First-principles data

When B migration by the interstitial mechanism in Al [Fm-3m] is calculated with PBEsol on rescaled r2SCAN geometries (remark: the same calculation in r2SCAN missed its lab check on diffusivities), the migration energy for three-dimensional diffusion excluding zero-point energy is 0.89 eV and the energy barrier to diffusion in 3D with zero-point vibrational energy from r2SCAN is 0.86 eV.
When H<sub>i</sub> diffusion in ruthenium dioxide (RuO<sub>2</sub>) [P4<sub>2</sub>/mnm] is calculated with RPBE on rescaled r2SCAN geometries (remark: not checked against measurements; run without spin, though r2SCAN would give the crystal moments), the migration energy for three-dimensional diffusion excluding zero-point energy is 1.21 eV and the energy barrier to diffusion in 3D with zero-point vibrational energy from r2SCAN is 1.16 eV.